clean copper (111) surface, ordered monolayer of the sulfonic acid C18H38O3S (R-SO3H → RSO3* + ½ H2, R = octadecyl), 4.55 molecules/nm², 1 per cell | rev-vdW-DF2 (remark: this kind of calculation missed its lab check; such changes were mostly too negative) | change in work function on coating: -1.46 eV